{"formula": "stannite Cu2CdSnS4", "xc": "PET-MAD-S 1.6 (machine-learned potential)", "remark": "without LO-TO splitting", "top optical phonon [cm⁻¹]": 330}
{"formula": "BeCu2Br4", "sg": "I-42m", "xc": "GFN1-xTB (tight binding)", "mean electron mass [electron masses]": 0.30}
{"formula": "KHgBiBr3Cl3", "sg": "P1", "xc": "DFT (r2SCAN)", "lowest optical phonon at the zone centre (negative if imaginary) [cm⁻¹]": 24.23, "mean electronic relative permittivity": 3.378, "long-wavelength refractive index (mean over directions)": 1.838}
{"formula": "4H hexagonal Ag", "case": "under uniaxial strain of -2.4% in the [11-20] direction", "xc": "MACE-MPA-0 (machine-learned potential)", "remark": "without LO-TO splitting", "top optical phonon [cm⁻¹]": 147}